r2SCAN+rVV10 run on a-TiO2 slab with 4.1 surface OH per nm², (1-ethyl-1,4-cyclohexadiene)(ethylbenzene)ruthenium adsorbed, simulation cell cross-section 1.46 nm² (remark: not checked against measurements; crowded by its periodic images; one patch of a glass that a learned potential made) finished: energy of molecular adsorption, with negative values meaning bound = -1.42 eV
r2SCAN+rVV10 run on bare Mo(110), bis(diethylamino)silane adsorbed on a full inhibitor layer of aniline (bound by aniline → C6H6N* + ½ H2; 2.6 per nm²), 1.54 nm² cell (remark: not checked against measurements) finished: energy of molecular adsorption, with negative values meaning bound = -0.78 eV
ωB97M-V//r2SCAN+rVV10 run on a-HfO2 slab with 6.7 surface OH per nm², methoxo(methyl)bis(methylcyclopentadienyl)hafnium adsorbed on a full inhibitor layer of aniline (bound by aniline + OH* → C6H6N* + H2O; 4.2 per nm²), simulation cell cross-section 1.19 nm² (remark: not checked against measurements; one patch of a glass that a learned potential made) finished: energy of molecular adsorption, with negative values meaning bound = -0.94 eV
ωB97M-V//r2SCAN+rVV10 run on a-Si3N4 slab terminated by NH2 (4.3 nm⁻²) and NH (4.3 nm⁻²), butylamine adsorbed, simulation cell cross-section 1.16 nm² (remark: not checked against measurements; one patch of a glass that a learned potential made; the slab has a lower form) finished: energy of molecular adsorption, with negative values meaning bound = -0.92 eV
HSE06-D3(BJ)//r2SCAN+rVV10 run on methylated amorphous SiO2 with 2.8 Si-CH3/nm² and 1.4 OH/nm² (model of SiOCH), H2 adsorbed on a full inhibitor layer of butyl(dimethylamino)dimethylsilane (bound by SiMe2(nBu)(NMe2) + H* → SiC6H15* + C2H7N; 0.7 per nm²), simulation cell cross-section 1.45 nm² (remark: r2SCAN+rVV10 missed its lab check on layers' densities and losses; one patch of a glass that a learned potential made; the slab may have a lower form) finished: energy of molecular adsorption, with negative values meaning bound = -0.05 eV
RPBE//r2SCAN+rVV10 run on W(110) (clean surface), HCOOH adsorbed, simulation cell cross-section 1.13 nm² (remark: not checked against measurements) finished: energy of molecular adsorption, with negative values meaning bound = -0.75 eV
optB88-vdW//r2SCAN+rVV10 run on Cu(111) (clean surface), Hf(NO3)4 adsorbed on a full inhibitor layer of acetylacetone (enol) (bound by Hacac → C5H7O2* + ½ H2; 2.7 per nm²), less one molecule per cell,, simulation cell cross-section 1.48 nm² (remark: not checked against measurements) finished: energy of molecular adsorption, with negative values meaning bound = -1.82 eV
rev-vdW-DF2//r2SCAN+rVV10 run on Ru(0001) (clean surface), H2O adsorbed on a full inhibitor layer of methoxytrimethylsilane (bound by SiMe3(OMe) → SiC4H11O* + ½ H2; 2.5 per nm²), simulation cell cross-section 1.57 nm² (remark: r2SCAN+rVV10 missed its lab check on layers' densities and losses; includes a rearrangement of the surface; some of the layer's molecules broke further as it was packed) finished: energy of molecular adsorption, with negative values meaning bound = -0.38 eV
optB88-vdW//r2SCAN+rVV10 run on pristine TiN(100), bis(tert-butylimido)bis(dimethylamido)molybdenum adsorbed on a full inhibitor layer of aniline (bound by aniline → C6H6N* + ½ H2; 4.5 per nm²), simulation cell cross-section 1.78 nm² (remark: not checked against measurements; its electronic state is in doubt) finished: energy of molecular adsorption, with negative values meaning bound = -0.94 eV
optB88-vdW//r2SCAN+rVV10 run on amorphous MoO3 with an OH density of 4.1 nm⁻², as a model of native Mo oxide, Hf(NO3)4 adsorbed, simulation cell cross-section 1.46 nm² (remark: not checked against measurements; one patch of a glass that a learned potential made) finished: energy of molecular adsorption, with negative values meaning bound = -1.37 eV
optB88-vdW//r2SCAN+rVV10 run on amorphous Ta2O5 with 4.7 OH per nm², MoCl5 adsorbed on a full inhibitor layer of butanethiol (bound by BuSH + OH* → C4H9S* + H2O; 3.1 per nm²), 1.27 nm² cell (remark: not checked against measurements; one patch of a glass that a learned potential made; other bonds change too; the slab has a lower form) finished: energy of molecular adsorption, with negative values meaning bound = -1.50 eV
ωB97M-V//r2SCAN+rVV10 run on a-Al2O3 slab with 7.2 surface OH per nm², acetic acid adsorbed, simulation cell cross-section 1.11 nm² (remark: not checked against measurements; includes a surface proton's move; one patch of a glass that a learned potential made; the slab has a lower form) finished: energy of molecular adsorption, with negative values meaning bound = -1.42 eV
optB88-vdW//r2SCAN+rVV10 run on hydroxylated monoclinic ZrO2(-111), with 4.5 bridging OH per nm², MoO2Cl2 adsorbed on a full inhibitor layer of ethanol (bound by EtOH + OH* → C2H5O* + H2O; 4.5 per nm²), 1.33 nm² cell (remark: not checked against measurements; includes a rearrangement of the surface) finished: energy of molecular adsorption, with negative values meaning bound = -1.68 eV
optB88-vdW//r2SCAN+rVV10 run on 4H-SiC(0001) with 1 ML of H (one atop each surface Si), aniline adsorbed, simulation cell cross-section 0.98 nm² (remark: not checked against measurements; on the hexagonally stacked one of this polytype's two terraces) finished: energy of molecular adsorption, with negative values meaning bound = -0.57 eV
HSE06-D3(BJ)//r2SCAN+rVV10 run on OH-covered Cu2O(100) (5.6 bridging OH per nm²), a model for native Cu oxide, Mo(C6H6)2 adsorbed, simulation cell cross-section 1.43 nm² (remark: not checked against measurements; a structure isn't fully relaxed) finished: energy of molecular adsorption, with negative values meaning bound = -1.05 eV
r2SCAN+rVV10 run on amorphous WO3 with an OH density of 4.1 nm⁻², as a model of native W oxide, tricarbonyl(trimethylenemethane)ruthenium adsorbed on a full inhibitor layer of acetic acid (bound by AcOH + OH* → C2H3O2* + H2O; 3.4 per nm²), less one molecule per cell,, simulation cell cross-section 1.46 nm² (remark: not checked against measurements; one patch of a glass that a learned potential made) finished: energy of molecular adsorption, with negative values meaning bound = -0.78 eV